First-principles data

Mg2B2O5 (space group P-1) was studied in NEVPT2, where its position of the ³T_2(³F) band of Ni²⁺ equals 1.017 eV, its E(³T_1(F)) of Ni²⁺ equals 1.73 eV and its Ni²⁺ ³T_1(P) band position equals 3.34 eV.